Simulation summary

When Ca2AlTaO6 in Fm-3m is calculated with r2SCAN, the effective mass of electrons is 0.79 m0.
When ordered In0.5Ga0.5P0.5Sb0.5 in R3m, No. 160 (under uniaxial strain of +3.6% in the [0001] direction, other dimensions fixed) is calculated with r2SCAN (remark: without LO-TO splitting), the highest-frequency Γ mode without LO–TO splitting is 299 cm^-1.
We ran r2SCAN on omega-Nb and found that its unit-cell edge length a is 4.885 angstrom, its length of lattice vector c is 2.666 angstrom, its mass density is 8.401 g/cc and its avg. NN distance rNN is 2.666 angstrom. When Nb (bcc, Im-3m) is measured, the density is 8.6 g/cm³ (293 K).
We ran SCAN+rVV10 on Cu3AlNi2O6 in C2/m (remark: doubtful: it includes the strain energy of another functional's geometry) and found that its ΔEf is -1.52 eV per atom.
When Pb6 S5 in C2/m, No. 12 is calculated with PET-OMAD-S (machine-learned potential) (remark: without LO-TO splitting), the highest-frequency Γ mode without LO–TO splitting is 223 cm^-1.
We ran MACE-MPA-0 (machine-learned potential) on Cl3 Na1 Zn1 in R-3, No. 148 and found that its compression modulus is 29 GPa.
When MgHgZn2Te2Se2 in C2 is calculated with r2SCAN, the static dielectric constant ε0 is 11.6.
We ran r²SCAN+D3(BJ)-ATM+SOC on Ge1 Ru2 W1 in P4/mmm, No. 123 and found that its ΔEf is -0.09 eV per atom.
When NbB2 in I41/amd is calculated with r2SCAN, the ρ0λ along c is 6.718 10⁻¹⁶ Ω m².
We ran r2SCAN on ordered Ti2BiSb2.5As0.5 in Amm2, No. 38 (under biaxial strain of -1.2% in the (010) plane) and found that its atomic volume is 21.4 A^3/atom.
We ran PBEsol on Sc1 Ti1 in P-6m2, No. 187 ((1+1) SL) and found that its polycrystalline transverse sound velocity is 3.507 km s⁻¹ and its elastic Debye temperature θD is 429.4 K.
We ran PET-MAD-S 1.6 (machine-learned potential) on Al3 As5 B1 Ga1 in R3m, No. 160 (under biaxial strain of -0.75% in the (0001) plane) and found that its atomic volume is 20.8 A^3/atom.
When Ga2 Ge1 Rh2 in P-3m1, No. 164 (keeping the Co2Ga2Ge lattice) is calculated with SevenNet-0 (machine-learned potential), the minimum optical phonon frequency ω_min at the Γ point (imaginary modes negative) is 131.6 cm^-1.
We ran r2SCAN on Ba2 O6 Sn1 Ti1 in Fm-3m, No. 225 and found that its largest normal-mode wavenumber at the simulation cell's Brillouin-zone center is 755.0 cm^-1.
When WN in Pnma is calculated with r2SCAN, the electronic density of states near the Fermi level (within about 0.2 eV) is 0.376 states/eV per atom and the E − E(Cm) is 183.0 meV per atom.
We ran SG4 on C1 Zr5 in R-3m, No. 166 and found that its electronic density of states near the Fermi level (within about 0.2 eV) is 1.038 states/eV per atom.
We ran r2SCAN on Ca2 Cl5 Rb1 in Immm, No. 71 and found that its unit-cell edge length a is 4.230 angstrom, its lattice parameter b is 7.005 angstrom, its length of lattice vector c is 14.67 angstrom, its mass density is 2.619 g/cc, its avg. NN distance rNN is 2.858 angstrom and its shortest Rb–neighbor distance in the first coordination shell is 3.502 angstrom.
When C4 Mo1 Ti6 V1 in R3m, No. 160 is calculated with SevenNet-l3i5 (machine-learned potential), the second-order elastic constant C44 is 63.66 GPa, the Voigt-Reuss-Hill Poisson ratio ν_VRH is 0.325, the polycrystalline P-wave velocity is 7.212 km s⁻¹, the polycrystalline transverse sound velocity is 3.674 km s⁻¹ and the elastic Debye temperature θD is 524.1 K.
When In2 Se1 in P-3m1, No. 164 is calculated with HSEsol+SOC, the minimum optical phonon frequency ω_min at the Γ point (imaginary modes negative) is 80.73 cm^-1.
We ran MACE-MPA-0 (machine-learned potential) on Hf3 Pd2 Si4 Ta1 in Cm, No. 8 and found that its compression modulus is 181 GPa.
When C2 F4 Ga1 Lu3 in Cm, No. 8 is calculated with PET-MAD-S 1.6 (machine-learned potential), the ΔEf is -2.35 eV per atom.
We ran r²SCAN+D3(BJ) on Li1 Mg1 P1 in R-3m, No. 166 and found that its effective mass of electrons is 0.32 m0.
When SnSi3 in P-3m1 (+4.5% uniaxial strain along [0001]) is calculated with r2SCAN, the minimum optical phonon frequency ω_min at the Γ point (imaginary modes negative) is 52.69 cm^-1, the average lattice thermal conductivity at 300 K is 50.16 W/(m K), the lattice thermal conductivity perpendicular to the c axis at 300 K is 59.62 W/(m K), the c-axis κ_lat at 300 K is 31.25 W/(m K) and the isotopically pure lattice thermal conductivity κ_pure at 300 K, averaged over x, y and z is 58.44 W/(m K).
When BaSrPd2Si2Ge4 in Amm2 is calculated with vdW-DF3-opt1, the electronic density of states near the Fermi level (within about 0.4 eV) is 0.355 states/eV per atom and the enthalpy of mixing ΔH_mix from the I4mm end members BaPdSiGe2 and SrPdSiGe2 is 2.269 meV per atom.
When Ca1 Mo2 O8 Pb1 in I-4, No. 82 is calculated with PBEsol0+SOC, the calculated energy gap is 4.40 eV.
We ran SG4 on Ti3SiC in Pm-3m and found that its calculated energy gap is 0.00 eV.
We ran PBEsol on Ca2 Cu1 Ni2 in Immm, No. 71 and found that its ΔEf is -0.13 eV per atom.
We ran PET-OMat-S+D3(BJ) (machine-learned potential) on La1 Se3 Y1 in Pnma, No. 62 and found that its ΔEf is -1.99 eV per atom.
We ran PBEsol on Pt1 Ru1 in P4/mmm, No. 123 (applied [100]–[001] shear of +5.4%) (remark: without LO-TO splitting) and found that its highest-frequency Γ mode without LO–TO splitting is 229 cm^-1.
When Ba1 O4 Ra3 in Cmmm, No. 65 is calculated with PET-MAD-S 1.6+D3(BJ) (machine-learned potential), the compression modulus is 69 GPa.
We ran r2SCAN on BaLuPd2P2 in P-3m1 (on the lattice of BaLaPd2P2) and found that its avg. NN distance rNN is 2.731 angstrom and its mean bond length between the Lu site and its 12 nearest neighbours is 3.067 angstrom.
We ran r2SCAN on MgZn2Se2Te in Cmc21 (remark: without LO-TO splitting) and found that its highest-frequency Γ mode without LO–TO splitting is 293 cm^-1.